Simulation summary

formula, symmetry, functional, result
AuNi2Si4, R-3m, r²SCAN, electric field gradient Vzz at Au -29.0 ×10²¹ V/m²; quadrupole asymmetry parameter for gold 0.00
Au2Zn3, Fdd2, r²SCAN, electric field gradient Vzz at Au -7.89 ×10²¹ V/m²; quadrupole asymmetry parameter for gold 0.15; unsigned quadrupole coupling constant (QCC) of Au 104 MHz; highest-frequency Au NQR line 52.4 MHz
UOs3B2, P6/mmm, r²SCAN, electric field gradient Vzz at Os -11.9 ×10²¹ V/m²; quadrupole asymmetry parameter for osmium 0.77; unsigned quadrupole coupling constant (QCC) of Os 247 MHz; highest-frequency Os NQR line 135 MHz; electric field gradient Vzz at B -0.02 ×10²¹ V/m²
AuIn2Sr2, C2/m, r²SCAN, electric field gradient Vzz at Au 17.3 ×10²¹ V/m²; quadrupole asymmetry parameter for gold 0.33; unsigned quadrupole coupling constant (QCC) of Au 229 MHz; highest-frequency Au NQR line 116 MHz
AuO4V, Cc, r²SCAN+rVV10, electric field gradient Vzz at Au -9.87 ×10²¹ V/m²; quadrupole asymmetry parameter for gold 0.77; unsigned quadrupole coupling constant (QCC) of Au 131 MHz; highest-frequency Au NQR line 71.4 MHz
Ca8CuPt2, Cm, r²SCAN, electric field gradient Vzz at Pt -14.2 ×10²¹ V/m²; quadrupole asymmetry parameter for platinum 0.20
C16H16Au2Cl4CuN10, C2/m, r²SCAN+rVV10, electric field gradient Vzz at Au -46.1 ×10²¹ V/m²; quadrupole asymmetry parameter for gold 0.36
B5Ir2PtW2, Imm2, r²SCAN, electric field gradient Vzz at Pt -16.2 ×10²¹ V/m²; quadrupole asymmetry parameter for platinum 0.65
CuF6Os, P-1, r²SCAN+U, electric field gradient Vzz at Os 21.1 ×10²¹ V/m²; quadrupole asymmetry parameter for osmium 0.06
NbPtZr2, P4/mmm, r²SCAN, electric field gradient Vzz at Pt -29.9 ×10²¹ V/m²; quadrupole asymmetry parameter for platinum 0.00
Y3IrAl3SnSi, P-6, r²SCAN, electric field gradient Vzz at Ir 0.92 ×10²¹ V/m²; quadrupole asymmetry parameter for iridium 0.00; unsigned quadrupole coupling constant (QCC) of Ir 18.2 MHz; highest-frequency Ir NQR line 9.08 MHz
Br12NaPu5, C2/m, r²SCAN+rVV10, electric field gradient Vzz at Na 0.19 ×10²¹ V/m²; quadrupole asymmetry parameter for sodium 0.05; unsigned quadrupole coupling constant (QCC) of Na 0.479 MHz; highest-frequency Na NQR line 0.240 MHz
Al2Ca5Ga, I4/mcm, r²SCAN, electric field gradient Vzz at Ga 2.26 ×10²¹ V/m²; quadrupole asymmetry parameter for gallium 0.00; unsigned quadrupole coupling constant (QCC) of Ga 9.36 MHz; highest-frequency Ga NQR line 4.68 MHz; electric field gradient Vzz at Al -2.60 ×10²¹ V/m²; quadrupole asymmetry parameter for aluminum 0.11
B2CeIr3, P6/mmm, r²SCAN, electric field gradient Vzz at Ir 7.22 ×10²¹ V/m²; quadrupole asymmetry parameter for iridium 0.85; unsigned quadrupole coupling constant (QCC) of Ir 143 MHz; highest-frequency Ir NQR line 79.3 MHz; electric field gradient Vzz at B -0.08 ×10²¹ V/m²
SrYAu2Ga2, P-3m1, r²SCAN, electric field gradient Vzz at Au 34.2 ×10²¹ V/m²; quadrupole asymmetry parameter for gold 0.00; unsigned quadrupole coupling constant (QCC) of Au 452 MHz; highest-frequency Au NQR line 226 MHz
AuBaSe3Y, P21/m, r²SCAN+rVV10, electric field gradient Vzz at Au 11.3 ×10²¹ V/m²; quadrupole asymmetry parameter for gold 0.12; unsigned quadrupole coupling constant (QCC) of Au 150 MHz; highest-frequency Au NQR line 75.2 MHz
CuHfPdPt, I-4m2, r²SCAN, electric field gradient Vzz at Pt 3.59 ×10²¹ V/m²; quadrupole asymmetry parameter for platinum 0.00
GdPt2Sn, P63/mmc, r²SCAN, electric field gradient Vzz at Pt -7.20 ×10²¹ V/m²; quadrupole asymmetry parameter for platinum 0.00
K2CuHgF6, I4/m, r²SCAN+U, electric field gradient Vzz at Hg -21.4 ×10²¹ V/m²; quadrupole asymmetry parameter for mercury 0.00; unsigned quadrupole coupling constant (QCC) of Hg 200 MHz; highest-frequency Hg NQR line 100 MHz
IrTa2V, P42/mmc, r²SCAN, electric field gradient Vzz at Ir 8.13 ×10²¹ V/m²; quadrupole asymmetry parameter for iridium 0.31; unsigned quadrupole coupling constant (QCC) of Ir 160 MHz; highest-frequency Ir NQR line 81.5 MHz
IrNi7Pt4, P-3m1, r²SCAN, electric field gradient Vzz at Ir 9.03 ×10²¹ V/m²; quadrupole asymmetry parameter for iridium 0.00; unsigned quadrupole coupling constant (QCC) of Ir 178 MHz; highest-frequency Ir NQR line 89.1 MHz
BCa2GaPt6, R-3m, r²SCAN, electric field gradient Vzz at Pt -24.5 ×10²¹ V/m²; quadrupole asymmetry parameter for platinum 0.04
HgBeTe2, Pmc21, r²SCAN+rVV10, electric field gradient Vzz at Hg -7.27 ×10²¹ V/m²; quadrupole asymmetry parameter for mercury 0.86; unsigned quadrupole coupling constant (QCC) of Hg 68.0 MHz; highest-frequency Hg NQR line 38.0 MHz
Ga3Ni4Pt, Pmma, r²SCAN, electric field gradient Vzz at Pt -6.15 ×10²¹ V/m²; quadrupole asymmetry parameter for platinum 0.12
Br5PuSn, P-1, r²SCAN+rVV10, electric field gradient Vzz at Sn -6.77 ×10²¹ V/m²; quadrupole asymmetry parameter for tin 0.28
PtSi2Sr2, C2/m, r²SCAN, electric field gradient Vzz at Pt 12.5 ×10²¹ V/m²; quadrupole asymmetry parameter for platinum 0.13
GaNbPt, P63/mmc, r²SCAN, electric field gradient Vzz at Pt 11.6 ×10²¹ V/m²; quadrupole asymmetry parameter for platinum 0.00
AuPd4Sn, C2/m, r²SCAN, electric field gradient Vzz at Au 12.6 ×10²¹ V/m²; quadrupole asymmetry parameter for gold 0.43; unsigned quadrupole coupling constant (QCC) of Au 167 MHz; highest-frequency Au NQR line 86.2 MHz
AgBa4In, P4/mmm, r²SCAN, electric field gradient Vzz at Ag 1.75 ×10²¹ V/m²; electric field gradient Vzz at In -6.60 ×10²¹ V/m²; unsigned quadrupole coupling constant (QCC) of In 123 MHz; highest-frequency In NQR line 20.5 MHz
AgAu2Zn, Cmmm, r²SCAN, electric field gradient Vzz at Au 8.02 ×10²¹ V/m²; quadrupole asymmetry parameter for gold 0.97; unsigned quadrupole coupling constant (QCC) of Au 106 MHz; highest-frequency Au NQR line 60.9 MHz
Ir2PdTi3, P4/mmm, r²SCAN, electric field gradient Vzz at Ir 6.79 ×10²¹ V/m²; quadrupole asymmetry parameter for iridium 0.00; unsigned quadrupole coupling constant (QCC) of Ir 134 MHz; highest-frequency Ir NQR line 67.0 MHz
AuGa5Y, P4/mmm, r²SCAN, electric field gradient Vzz at Au 1.38 ×10²¹ V/m²; quadrupole asymmetry parameter for gold 0.00; unsigned quadrupole coupling constant (QCC) of Au 18.2 MHz; highest-frequency Au NQR line 9.12 MHz